Within PBE0-D3(BJ)//ωB97X-D3(BJ), the gas-phase dissociative ionization e⁻ + IrCl3Br → IrCl3 + Br⁺ + 2 e⁻ (remark: not checked against measurements; includes a large, rough spin-orbit shift; a ground state's spin is unsure) is found to have a 0 K thermochemical threshold energy of 13.63 eV. Within PBE0-D3(BJ)//ωB97X-D3(BJ), the gas-phase dissociative electron attachment e⁻ + CHF2CF2CHF2 → CHF2CF2 + CHF2⁻ (parent molecule: 1,1,2,2,3,3-hexafluoropropane) (remark: not checked against measurements) is found to have a 0 K thermochemical threshold energy of 3.23 eV. the gas-phase dissociative ionization e⁻ + SnH3(OH) → SnH2(OH) + H⁺ + 2 e⁻ was studied in ωB97M-V//ωB97X-D3(BJ) (remark: not checked against measurements), where its 0 K thermochemical threshold energy equals 16.59 eV. the gas-phase dissociative ionization e⁻ + MnBr(CO)2 → MnBr(CO)⁺ + CO + 2 e⁻ was studied in CCSD(T)//ωB97X-D3(BJ) (remark: not checked against measurements), where its 0 K thermochemical threshold energy equals 7.58 eV. Within CCSD(T)//ωB97X-D3(BJ), the polar dissociation of an isolated SbOCl molecule to SbO⁺ and Cl⁻ by electron impact (remark: not checked against measurements) is found to have a 0 K thermochemical threshold energy of 7.84 eV. Within r²SCAN-D4//ωB97X-D3(BJ), the gas-phase EI fragmentation Si2Br6 + e⁻ → [SiBr3]⁺ + SiBr3 + 2e⁻ (parent molecule: hexabromodisilane) (remark: not checked against measurements) is found to have a 0 K thermochemical threshold energy of 10.54 eV. the gas-phase ion-pair formation e⁻ + SiHFClBr → SiHFCl⁺ + Br⁻ + e⁻ was studied in PBE0-D3(BJ)//ωB97X-D3(BJ) (remark: not checked against measurements), where its 0 K thermochemical threshold energy equals 8.91 eV. Within B2GP-PLYP-D3(BJ)//ωB97X-D3(BJ), the gas-phase ion-pair formation e⁻ + AlH2(NEtMe2) → AlH2⁻ + NEtMe2⁺ + e⁻ (remark: not checked against measurements) is found to have a 0 K thermochemical threshold energy of 7.81 eV. Within CCSD(T)//ωB97X-D3(BJ), gas-phase negative ion formation via e⁻ + PH2Cl → PHCl + H⁻ (remark: not checked against measurements) is found to have a 0 K thermochemical threshold energy of 2.54 eV. Within PBE0-D3(BJ)//ωB97X-D3(BJ), the gas-phase dissociative ionization e⁻ + ZnCl(OPh) → ZnCl⁺ + OPh + 2 e⁻ (remark: not checked against measurements) is found to have a 0 K thermochemical threshold energy of 11.72 eV. Within r²SCAN-D4//ωB97X-D3(BJ), the gas-phase dissociative electron attachment e⁻ + PI3 → PI2⁻ + I (remark: not checked against measurements) is found to have a 0 K thermochemical threshold energy of -0.08 eV. the gas-phase ion-pair formation e⁻ + InH2(tBu) → InH2⁻ + tBu⁺ + e⁻ was studied in PBE0-D3(BJ)//ωB97X-D3(BJ) (remark: not checked against measurements), where its 0 K thermochemical threshold energy equals 7.46 eV. the electron-induced heterolytic dissociation In(SiCl3)Cl2 → InCl2⁻ + SiCl3⁺ in the gas phase was studied in r²SCAN-D4//ωB97X-D3(BJ) (remark: not checked against measurements), where its 0 K thermochemical threshold energy equals 7.06 eV. Within B2GP-PLYP-D3(BJ)//ωB97X-D3(BJ), the gas-phase electron-impact dissociative ionization Ti(OH)3 + e⁻ → OH⁺ + Ti(OH)2 + 2e⁻ (remark: not checked against measurements) is found to have a 0 K thermochemical threshold energy of 17.99 eV. the gas-phase dissociative ionization e⁻ + ZrCp2Cl2 → ZrCpCl2⁺ + Cp + 2 e⁻ was studied in ωB97M-V//ωB97X-D3(BJ) (remark: not checked against measurements), where its 0 K thermochemical threshold energy equals 10.67 eV. the gas-phase dissociative electron attachment e⁻ + c-C5H10 → C5H9⁻ (SMILES [CH]1CCCC1) + H (parent molecule: cyclopentane) was studied in r²SCAN-D4//ωB97X-D3(BJ) (remark: not checked against measurements), where its 0 K thermochemical threshold energy equals 4.12 eV. Within r²SCAN-D4//ωB97X-D3(BJ), the gas-phase dissociative ionization e⁻ + Zn(EtCp)2 → Zn(EtCp)⁺ + EtCp + 2 e⁻ (remark: not checked against measurements) is found to have a 0 K thermochemical threshold energy of 9.91 eV. gas-phase negative ion formation via e⁻ + YBr2(NH2) → YBr(NH2) + Br⁻ was studied in ωB97M-V//ωB97X-D3(BJ) (remark: not checked against measurements), where its 0 K thermochemical threshold energy equals 1.52 eV. Within CCSD(T)//ωB97X-D3(BJ), the gas-phase ion-pair process e⁻ + GeF2(OH) → GeF2⁺ + OH⁻ + e⁻ (remark: not checked against measurements) is found to have a 0 K thermochemical threshold energy of 11.75 eV. Within B2GP-PLYP-D3(BJ)//ωB97X-D3(BJ), dissociative ionization of gas-phase SO2Cl by electron impact to give SO2⁺ + Cl + 2e⁻ (remark: not checked against measurements) is found to have a 0 K thermochemical threshold energy of 12.62 eV. the gas-phase dissociative ionization e⁻ + BH(OH)2 → B(OH)2⁺ + H + 2 e⁻ was studied in ωB97M-V//ωB97X-D3(BJ) (remark: not checked against measurements), where its 0 K thermochemical threshold energy equals 11.19 eV. dissociative ionization of gas-phase CFClI2 by electron impact to give CFI2⁺ + Cl + 2e⁻ was studied in ωB97M-V//ωB97X-D3(BJ), where its 0 K thermochemical threshold energy equals 10.82 eV. the gas-phase ion-pair formation e⁻ + ZnEt2(thf) → ZnEt(thf)⁺ + C2H5⁻ + e⁻ (thf: tetrahydrofuran) was studied in PBE0-D3(BJ)//ωB97X-D3(BJ) (remark: not checked against measurements), where its 0 K thermochemical threshold energy equals 8.03 eV. Within B2GP-PLYP-D3(BJ)//ωB97X-D3(BJ), the gas-phase electron-impact dissociative ionization SO2Br + e⁻ → O⁺ + SOBr + 2e⁻ (remark: not checked against measurements) is found to have a 0 K thermochemical threshold energy of 17.30 eV.